DFT results

formula & system & functional & remark & result \\
\hline
reaction NH3* + F* → NH2* + HF* on the Mo(110) surface & - & RPBE//rev-vdW-DF2 & not checked against measurements & ΔEr (each adsorbed species calculated separately) 0.81 eV \\
CHNC* fragmentation step giving CH* + CN* on an Ru(10-11) slab & - & RPBE//rev-vdW-DF2 & not checked against measurements & ΔEr (each adsorbed species calculated separately) -1.55 eV \\
bare Cu(110) & reaction SiMe3(NMe2) → C5H14NSi* + H* (by C-H scission; SiMe3(NMe2) = (dimethylamino)trimethylsilane), 1.08 nm² cell & rev-vdW-DF2//r2SCAN+rVV10 & not checked against measurements & energy of the adsorbed products relative to the separated reactants, with surface annealing -0.79 eV \\
Co/Si-terminated CoSi(100): SiHOC(CH3)(CHC(CH3)(O))* -> SiOC(CH3)(CHC(CH3)(O))* + H* & - & r2SCAN+rVV10//rev-vdW-DF2 & not checked against measurements; the slab's lower magnetic state isn't used & ΔEr (each adsorbed species calculated separately) 0.32 eV \\